DFT results

[r²SCAN] AlSb: r2SCAN electron-phonon coupling constant λ at a doping of 0.1 holes per atom = 0.36, r2SCAN logarithmically averaged phonon energy ħω_log at a doping of 0.1 holes per atom = 14.3 meV, anisotropic Tc at a doping of 0.1 holes per atom (r2SCAN) = 0.3 K, SC transition temperature (r2SCAN, hole-doped, 0.1 h⁺/atom) = 0.3 K
[r²SCAN] InS (No. 160): r2SCAN electron-phonon coupling constant λ at a doping of 0.1 holes per atom = 0.48, r2SCAN logarithmically averaged phonon energy ħω_log at a doping of 0.1 holes per atom = 9.8 meV, anisotropic Tc at a doping of 0.1 holes per atom (r2SCAN) = 1.1 K, SC transition temperature (r2SCAN, hole-doped, 0.1 h⁺/atom) = 1.0 K
[r²SCAN] AlGaAg2Te4 (No. 82): r2SCAN electron-phonon coupling constant λ at a doping of 0.1 holes per atom = 0.40, r2SCAN logarithmically averaged phonon energy ħω_log at a doping of 0.1 holes per atom = 7.5 meV, anisotropic Tc at a doping of 0.1 holes per atom (r2SCAN) = 0.4 K, SC transition temperature (r2SCAN, hole-doped, 0.1 h⁺/atom) = 0.3 K
[r²SCAN] CuGa2AsTe2 (I-4m2): r2SCAN electron-phonon coupling constant λ at a doping of 0.1 holes per atom = 0.23, r2SCAN logarithmically averaged phonon energy ħω_log at a doping of 0.1 holes per atom = 9.5 meV, anisotropic Tc at a doping of 0.1 holes per atom (r2SCAN) = 0.0 K, SC transition temperature (r2SCAN, hole-doped, 0.1 h⁺/atom) = 0.0 K